Computed values

| Crystal | Space group | System | Functional | Remark | ¹⁷O principal hyperfine coupling constant (smallest in magnitude) [MHz] | ¹⁷O principal hyperfine coupling constant (middle by magnitude) [MHz] | Largest-magnitude principal value of the ¹⁷O hyperfine tensor [MHz] | Core contribution to the ¹⁷O Fermi contact term [MHz] |
|---|---|---|---|---|---|---|---|---|
| alpha-Al2O3 | R-3c | nearest-neighbor Ga_Al–Hf_Al pair, charge 0, spin 1/2, about C3 symmetry, nucleus: O with 3 Al at 1.85 to 2.00 Å and 1 Ga at 1.87 Å, 1.87 Å from the atom with the most spin, mean of 3 alike | HSE06 | this charge is never the stable one | -30.3 | -30.5 | -44.1 | 2.97 |
| monoclinic ZrO2 | P21/c | Si on Zr's site next to interstitial O, charge -1, spin 1/2, about C1 symmetry, nucleus: O with 3 Zr at 2.09 to 2.15 Å, 2.66 Å from the atom with the most spin | HSE06 | this charge is never the stable one | -4.05 | -4.10 | -11.1 | 1.71 |
| monoclinic HfO2 | - | nearest-neighbor Sc_Hf–Ta_Hf pair, charge +1, spin 1/2, about C1 symmetry, nucleus: O with 3 Hf at 2.04 to 2.18 Å, 2.72 Å from the atom with the most spin | HSE06 | - | -0.66 | -1.10 | -28.4 | 7.67 |
| alpha-quartz O2Si | - | nearest-neighbor As_Si–Hf_Si pair, charge 0, spin 1/2, about C1 symmetry, nucleus: O with 1 As at 1.72 Å and 1 Hf at 1.97 Å, 1.72 Å from the atom with the most spin | HSE06 | this charge is never the stable one | -0.78 | -1.06 | -17.0 | 3.46 |
| β-Ga2O3 | - | Rh_Ga center, charge +2, spin 1, on the Ga site with 6 O at a mean 2.00 Å, about Cs symmetry, nucleus: O with 3 Ga at 1.92 to 2.10 Å and 1 Rh at 2.01 Å, 2.01 Å from the atom with the most spin, mean of 2 alike | HSE06 | - | 1.95 | 4.15 | -5.09 | 0.69 |
| ordered Hf0.5Zr0.5O2 | Pc | W_Hf center, polar orthorhombic phase, Hf and Zr in alternate (001) planes, charge 0, spin 1, about C1 symmetry, nucleus: O with 1 W at 2.08 Å, 2 Zr at 2.14 to 2.26 Å and 1 Hf at 2.26 Å, 2.08 Å from the atom with the most spin | HSE06 | - | 0.45 | -3.79 | 6.20 | 1.47 |